Cd$_4$BeTe$_5$ (I$\bar{4}$), hole carriers; r2SCAN+SOC; Seebeck coefficient α for a doping density of 1e+18/cm³ at room temperature 470 μV/K; Seebeck coefficient α for a doping density of 1e+19/cm³ at room temperature 276 μV/K; Seebeck coefficient α for a doping density of 1e+20/cm³ at room temperature 110 μV/K; Seebeck coefficient α for a doping density of 1e+21/cm³ at room temperature 33 μV/K
CaTi(BO3)2 (R-3), electrons; r2SCAN+SOC (remark: The electrons are so heavy that they may hop rather than move in bands, which the calculation assumes); Seebeck coefficient α for a doping density of 1e+18/cm³ at room temperature -812 μV/K; Seebeck coefficient α for a doping density of 1e+19/cm³ at room temperature -614 μV/K; Seebeck coefficient α for a doping density of 1e+20/cm³ at room temperature -416 μV/K; Seebeck coefficient α for a doping density of 1e+21/cm³ at room temperature -224 μV/K